Calculated properties

- WVNb$_{2}$ [P4/mmm, No. 123]: MACE-MPA-0 (machine-learned potential) volume 16.5 Å³/atom